compound & space group & method & remark & theoretical energy band gap [eV] & measured \\
\hline
Y2(SeO3)2(SeO4) & C2/c & HSE06 & - & 5.70 & - \\
BKMgO3 & P2_13 & HSE06 & - & 6.23 & - \\
Sr3(AsO4)2 & R-3m & HSE06 & - & 6.23 & - \\
H3O6P2Rb & P-1 & HSE06 & - & 7.49 & - \\
Ag4F5Na & I4/m & an optimally tuned hybrid with spin-orbit coupling & - & 3.12 & - \\
InO6V2 & P-1 & HSE06 & - & 2.03 & - \\
Co6GaLa12 & Im-3 & r2SCAN & - & 0.00 & - \\
Mg2P2Se6 & R-3 & HSE06 & - & 3.01 & - \\
AlPS2Se2 & C2 & HSE06 & - & 3.34 & - \\
Ca2FN & R-3m & HSE06 & - & 3.10 & - \\
FeLi3O3 & Pnma & HSE06 & - & 4.38 & - \\
B2CoMn2 & Cmmm & r2SCAN & - & 0.00 & - \\
C2CdO6Sr & R-3 & HSE06 & - & 5.48 & - \\
Na3Fe(BO3)2 & P21/c & r²SCAN+U & - & 2.67 & - \\
ordered Hg0.8Cd0.2Te & P3m1 & r²SCAN+rVV10 & without spin-orbit coupling & 0.00 & Hg0.8Cd0.2Te (alloy, F-43m): band gap = 0.16 eV (298 K, optical absorption) \\
MnP-type RhSi & - & r2SCAN & - & 0.00 & - \\